{"formula": "NbPd", "case": "slab model of the (101) surface, about 9 Å thick ({111} on the underlying cubic axes), with Cd for the outermost Nb", "xc": "PBEsol", "mean NN distance [angstrom]": 2.745, "vertical distance between the top and bottom atoms [angstrom]": 7.150, "minimum distance d_min from a substitution site to any atom in the rest of the slab [angstrom]": 2.823}
{"formula": "SrNi2Si2N", "sg": "I4/mmm", "case": "(100) surface, 9.5 Å film", "xc": "r2SCAN", "mean NN distance [angstrom]": 2.045, "slab thickness d between the centres of the outermost atoms [angstrom]": 7.842, "minimum atomic pair distance r_min [angstrom]": 1.693}
{"formula": "rhombohedral Sr2IrZn", "sg": "R3m", "case": "(11-20) slab, 15.1 Å film", "xc": "r2SCAN", "mean NN distance [angstrom]": 2.765, "slab thickness d between the centres of the outermost atoms [angstrom]": 13.09, "minimum atomic pair distance r_min [angstrom]": 2.413}
{"formula": "hexagonal Pd3Ni3Ge2Si", "sg": "P-62m", "case": "(10-10) slab, 16.1 Å film", "xc": "r2SCAN", "mean NN distance [angstrom]": 2.365, "slab thickness d between the centres of the outermost atoms [angstrom]": 14.59, "minimum atomic pair distance r_min [angstrom]": 2.285}
{"formula": "tetragonal SrMoNiP2", "sg": "I-4m2", "case": "(100) slab, 3.9 Å film", "xc": "PBEsol", "mean NN distance [angstrom]": 2.384, "slab thickness d between the centres of the outermost atoms [angstrom]": 4.105, "minimum atomic pair distance r_min [angstrom]": 2.183}
{"formula": "monoclinic Sc2Te", "sg": "C2/m", "case": "(100) slab, 15.0 Å film", "xc": "PBEsol", "mean NN distance [angstrom]": 2.923, "slab thickness d between the centres of the outermost atoms [angstrom]": 12.78, "minimum atomic pair distance r_min [angstrom]": 2.866}
{"formula": "monoclinic W6Ag", "sg": "C2/m", "case": "(001) slab, 10.5 Å film", "xc": "r2SCAN", "mean NN distance [angstrom]": 2.602, "slab thickness d between the centres of the outermost atoms [angstrom]": 9.584, "minimum atomic pair distance r_min [angstrom]": 2.415}
{"formula": "monoclinic Ba4PdAu", "sg": "C2/c", "case": "(001) slab, 9.5 Å film", "xc": "r2SCAN", "mean NN distance [angstrom]": 3.140, "slab thickness d between the centres of the outermost atoms [angstrom]": 6.570, "minimum atomic pair distance r_min [angstrom]": 3.080}
{"formula": "LiMgInO3", "sg": "Imm2", "case": "(010) surface, 6.4 Å film", "xc": "HSE06", "mean NN distance [angstrom]": 2.114, "slab thickness d between the centres of the outermost atoms [angstrom]": 4.551, "minimum atomic pair distance r_min [angstrom]": 2.057}
{"formula": "tetragonal Sc4ZrRu5", "sg": "P4/mmm", "case": "(101) slab, 12.5 Å film", "xc": "r2SCAN", "mean NN distance [angstrom]": 2.682, "slab thickness d between the centres of the outermost atoms [angstrom]": 11.61, "minimum atomic pair distance r_min [angstrom]": 2.567}
{"formula": "tetragonal V3Cr2Ru", "sg": "P4/mmm", "case": "(110) slab, 6.2 Å film", "xc": "r2SCAN", "mean NN distance [angstrom]": 2.467, "slab thickness d between the centres of the outermost atoms [angstrom]": 4.059, "minimum atomic pair distance r_min [angstrom]": 2.430}
{"formula": "triclinic VRuO3", "sg": "P-1", "case": "(010) slab, 4.2 Å film", "xc": "r2SCAN", "mean NN distance [angstrom]": 1.804, "slab thickness d between the centres of the outermost atoms [angstrom]": 3.593, "minimum atomic pair distance r_min [angstrom]": 1.721}
{"formula": "monoclinic Y6SiTe3S2", "sg": "C2/m", "case": "(100) slab, 10.0 Å film", "xc": "r2SCAN", "mean NN distance [angstrom]": 2.795, "slab thickness d between the centres of the outermost atoms [angstrom]": 9.335, "minimum atomic pair distance r_min [angstrom]": 2.635}
{"formula": "monoclinic ordered Cd0.6Zn0.4Te", "sg": "Cm", "case": "(010) slab, 4.5 Å film", "xc": "HSE06", "mean NN distance [angstrom]": 2.643, "slab thickness d between the centres of the outermost atoms [angstrom]": 2.813, "minimum atomic pair distance r_min [angstrom]": 2.577}
{"formula": "Pt7Ga2Sn", "sg": "I4/mmm", "case": "(100) surface, 4.0 Å film", "xc": "r2SCAN", "mean NN distance [angstrom]": 2.568, "slab thickness d between the centres of the outermost atoms [angstrom]": 2.482, "minimum atomic pair distance r_min [angstrom]": 2.481}
{"formula": "half-Heusler ScNiBi", "sg": "F-43m", "case": "(110) slab, 6.5 Å film", "xc": "r2SCAN", "mean NN distance [angstrom]": 2.602, "slab thickness d between the centres of the outermost atoms [angstrom]": 4.819, "minimum atomic pair distance r_min [angstrom]": 2.468}
{"formula": "K3LaBr6", "sg": "R-3", "case": "(11-20) surface, 8.2 Å film", "xc": "HSE06", "mean NN distance [angstrom]": 3.018, "slab thickness d between the centres of the outermost atoms [angstrom]": 6.545, "minimum atomic pair distance r_min [angstrom]": 2.890}
{"formula": "tetragonal TiTaGe", "sg": "I4/mmm", "case": "(001) slab, 14.1 Å film", "xc": "r2SCAN", "mean NN distance [angstrom]": 2.665, "slab thickness d between the centres of the outermost atoms [angstrom]": 11.53, "minimum atomic pair distance r_min [angstrom]": 2.623}
{"formula": "monoclinic Au2CuSn3", "sg": "C2/m", "case": "(100) slab, 6.5 Å film", "xc": "r2SCAN", "mean NN distance [angstrom]": 2.707, "slab thickness d between the centres of the outermost atoms [angstrom]": 4.992, "minimum atomic pair distance r_min [angstrom]": 2.640}
{"formula": "monoclinic ordered MoS1.5Te0.5", "sg": "P2/m", "case": "nanosheet, 1 layer", "xc": "HSE06+D3", "mean NN distance [angstrom]": 2.432, "vertical distance between the top and bottom atoms [angstrom]": 3.467, "cell parameter a [angstrom]": 3.224, "unit-cell edge length b [angstrom]": 5.547}
{"formula": "tetragonal Ti3FeRh2", "sg": "P4/mmm", "case": "(101) slab, 11.2 Å film", "xc": "r2SCAN", "mean NN distance [angstrom]": 2.511, "slab thickness d between the centres of the outermost atoms [angstrom]": 10.30, "minimum atomic pair distance r_min [angstrom]": 2.343}
{"formula": "orthorhombic Sr2In3", "sg": "Fdd2", "case": "(100) slab, 5.6 Å film", "xc": "r2SCAN", "mean NN distance [angstrom]": 3.105, "slab thickness d between the centres of the outermost atoms [angstrom]": 4.464, "minimum atomic pair distance r_min [angstrom]": 2.889}
{"formula": "CaZnPb", "case": "slab model of the (10-10) surface, about 12 Å thick, with In for the outermost Zn", "xc": "PBEsol", "mean NN distance [angstrom]": 2.953, "vertical distance between the top and bottom atoms [angstrom]": 11.62, "minimum distance d_min from a substitution site to any atom in the rest of the slab [angstrom]": 3.127}
{"formula": "tetragonal Mg3Sc4Rh", "sg": "P4/mmm", "case": "(110) slab, 6.9 Å film", "xc": "r2SCAN", "mean NN distance [angstrom]": 2.945, "slab thickness d between the centres of the outermost atoms [angstrom]": 4.696, "minimum atomic pair distance r_min [angstrom]": 2.600}
{"formula": "Pt3Ni", "case": "slab model of the (100) surface, about 8 Å thick, with W for the outermost Ni", "xc": "PBEsol", "mean NN distance [angstrom]": 2.643, "vertical distance between the top and bottom atoms [angstrom]": 5.950, "minimum distance d_min from a substitution site to any atom in the rest of the slab [angstrom]": 2.613}
{"formula": "tetragonal Y4ScSb5", "sg": "I4/m", "case": "(100) slab, 9.6 Å film", "xc": "r2SCAN", "mean NN distance [angstrom]": 2.961, "slab thickness d between the centres of the outermost atoms [angstrom]": 9.120, "minimum atomic pair distance r_min [angstrom]": 2.805}
{"formula": "L12 Ni3Fe", "sg": "Pm-3m", "case": "(311) slab, 5.3 Å film", "xc": "PBEsol", "mean NN distance [angstrom]": 2.385, "slab thickness d between the centres of the outermost atoms [angstrom]": 4.030, "minimum atomic pair distance r_min [angstrom]": 2.368}
{"formula": "hexagonal SrMgAl4", "sg": "P6/mmm", "case": "(10-10) slab, 8.0 Å film", "xc": "r2SCAN", "mean NN distance [angstrom]": 2.820, "slab thickness d between the centres of the outermost atoms [angstrom]": 6.661, "minimum atomic pair distance r_min [angstrom]": 2.585}
{"formula": "orthorhombic HfTi2GeO8", "sg": "Immm", "case": "(001) slab, 9.8 Å film", "xc": "HSE06", "mean NN distance [angstrom]": 1.872, "slab thickness d between the centres of the outermost atoms [angstrom]": 9.027, "minimum atomic pair distance r_min [angstrom]": 1.815}
{"formula": "tetragonal NpS2", "sg": "P4/nmm", "case": "(001) slab, 7.5 Å film", "xc": "PBEsol", "mean NN distance [angstrom]": 2.773, "slab thickness d between the centres of the outermost atoms [angstrom]": 5.561, "minimum atomic pair distance r_min [angstrom]": 2.725}
{"formula": "hexagonal Hf3N", "sg": "P6322", "case": "(11-20) slab, 13.8 Å film", "xc": "r2SCAN", "mean NN distance [angstrom]": 2.194, "slab thickness d between the centres of the outermost atoms [angstrom]": 12.61, "minimum atomic pair distance r_min [angstrom]": 2.062}
{"formula": "orthorhombic LaPtGe2", "sg": "Cmcm", "case": "(001) slab, 4.4 Å film", "xc": "r2SCAN", "mean NN distance [angstrom]": 2.658, "slab thickness d between the centres of the outermost atoms [angstrom]": 2.486, "minimum atomic pair distance r_min [angstrom]": 2.478}